DFT results

Compound, Space group, Functional, V/N [Å³/atom]
ScHf5Pd16Si7, I4mm, LDA, 14.7
tantalum molybdenum sulfide (Ta3MoS8), Ama2, r²SCAN+rVV10, 19.4
ScTiO3, Pnma, r2SCAN, 10.4
Ge1 N1 Sc2, P6_3/mmc, r2SCAN, 15.3
tantalum dioxyfluoride, P6/mmm, r2SCAN, 15.5
C2 Hf3 Sb2, P-3m1, r2SCAN, 19.5
silver nickel aluminum chloride (AgNiAlCl6), R3, r2SCAN, 22.6
Fe-Ir compound FeIr3, P6_3/mmc, r2SCAN, 13.8